First-principles data

At the harmonic phonons in HSE06 (with PBEsol+U's Born charges) level, Mg2VO4 [I41/amd] shows an rms vibrational amplitude of vanadium along a single axis at 298 K with the HSE06 hybrid functional of 0.061 Å and an average vibrational frequency of V (HSE06) of 340 1/cm.